Crystal & Symmetry & Case & Theory & Remark & Result & experiment \\
\hline
Nb$_{3}$FeNi & No. 69 & - & DFT (PBEsol) & - & volume 15.2 Å³ per atom & - \\
Al5N3O3 & Pmm2 & P substituting for O (2-fold site), 1 in 12 & hybrid DFT (HSE06) & doubtful: it includes the strain energy of another functional's geometry & substitutional energy 6.04 eV & - \\
La4IrO7 & C2/m & Ba substituting for La (8-fold site), 1 in 12 & vdW-DF-cx & - & near-Fermi-level density of states (DOS, window half-width ≈ 0.4 eV) 0.362 states/eV per atom & - \\
Ti$_{3}$VC$_{3}$ & No. 63 & $\mathrm{Ta_{Ti}}$ center (site 2 of 2), substituted fraction x = 1/12 & DFT (r2SCAN) & - & substitutional energy 0.07 eV & - \\
Y3NiIn3Sn2 & P-62m & - & mBEEF & doubtful: it includes the strain energy of another functional's geometry & enthalpy of formation -0.67 eV per atom & - \\
LaIr$_{2}$Al$_{2}$ & No. 129 & (100) surface plane, 8.5 Å thin film & DFT (PBEsol) & - & theoretical band gap E$_{g}$ 0.00 eV & - \\
HgO & P3221 & Au substituting for Hg, 1 in 12 & HSE06+D3(BJ) & doubtful & theoretical largest eigenvalue gap in the neighborhood of the Fermi level 1.338 eV & undoped HgO (Pnma): band gap = 2.21 eV (300 K) \\
Ca4H3F5 & P-43m & - & r2SCAN0 & doubtful: it includes the strain energy of another functional's geometry & ΔH$_{mix}$ relative to CaF$_{2}$ (Fm$\bar{3}$m) and CaH$_{2}$ (Fm$\bar{3}$m) 8.476 meV atom⁻¹ & - \\
FrRb$_{2}$Ag$_{3}$As$_{2}$ & No. 166 & - & hybrid DFT (HSE06) & - & theoretical largest eigenvalue gap in the neighborhood of the Fermi level 1.856 eV; theoretical HOMO-LUMO gap 1.856 eV & - \\
RhZn2Ga & P63/mmc & - & PET-OMat-S (machine-learned potential) & - & G$_{H}$ 36.42 GPa; E$_{Hill}$ 98.44 GPa; elastic constant C$_{11}$ 177.6 GPa; elastic constant C$_{12}$ 110.7 GPa; elastic constant C$_{13}$ 71.66 GPa; elastic constant C$_{33}$ 147.2 GPa & - \\
AuAg$_{3}$ & No. 62 & $\mathrm{Ga_{Au}}$ center, substituted fraction x = 1/8 & hybrid DFT (HSE06) & - & near-Fermi-level density of states (DOS, window half-width ≈ 0.4 eV) 0.235 states/eV per atom & - \\
Ag$_{2}$PdCoF$_{6}$ & No. 2 & - & EV93 & doubtful: the gap is so narrow that the bands may be inverted & conduction-band effective mass 1.93 mₑ & - \\
FeSi-type PtAl & - & $\mathrm{Ag_{Pt}}$ center, substituted fraction x = 1/16 & rev-vdW-DF2 & - & near-Fermi-level density of states (DOS, window half-width ≈ 0.4 eV) 0.127 states/eV per atom & - \\
Nb$_{6}$CN$_{2}$ & No. 162 & (10$\bar{1}$0) surface plane, 13.8 Å thin film & r2SCAN+SOC & - & electron work function 3.58 eV & - \\
MoIr & P4/mmm & - & PBEsol+DMFT & - & largest long-lived d-shell local moment in the paramagnetic state 0.093 Bohr magnetons; max. instantaneous d moment 1.755 Bohr magnetons; mass enhancement m*/m 1.073 & - \\
Ni$_{8}$Pd$_{2}$AlGa$_{5}$ & No. 139 & - & DFT (r2SCAN) & - & volume 12.1 Å³ per atom & - \\
A15 Ta$_{3}$Sn & - & $\mathrm{Co_{Sn}}$ center, 12.5% Co-doped & r2SCAN+SOC & - & near-Fermi-level density of states (DOS, window half-width ≈ 0.4 eV) 0.965 states/eV per atom & - \\
PuH$_{3}$ & No. 194 & $\mathrm{Hf_{Pu}}$ center, substituted fraction x = 1/6 & DFT (r2SCAN) & not the ground state & near-Fermi-level density of states (DOS, window half-width ≈ 0.4 eV) 0.422 states/eV per atom; spin polarization near the Fermi level 82.29 %; M$_{tot}$ per cell 25.17 Bohr magnetons; largest single-site spin moment (m$_{max}$) 4.993 Bohr magnetons & - \\
Zr$_{3}$RuFe$_{2}$ & No. 123 & neutral $\mathrm{Vac_{Zr}}$ center (14-fold site), 24 atoms per supercell, pure elements as reference & PET-OMat-S (machine-learned potential) & - & defect formation enthalpy ΔH$_{f}$ 3.92 eV & - \\
Mn2Fe2Pd5PtNi6 & Fmmm & - & SOGGA11 & doubtful: it includes the strain energy of another functional's geometry & enthalpy of formation -0.13 eV per atom & - \\
Au8AgIn2 & Immm & - & DFT (r2SCAN) & - & near-Fermi-level density of states (DOS, window half-width ≈ 0.4 eV) 0.307 states/eV per atom & - \\
BaMgAg$_{2}$In & No. 119 & (100) surface plane, 4.5 Å thin film & DFT-LDA & - & electron work function 3.16 eV & - \\
NiAu & - & thin (001)-oriented layer, ≈14 Å thick, Au → Cu substitution at the outermost Au sites & MS0 & - & net magnetic moment μ 0.34 μ_B/atom & - \\
SrPtAs & P-6m2 & (11-20) surface, 8.5 Å film & DFT (PBEsol) & - & γ$_{surf}$ 1.04 J/m2 & - \\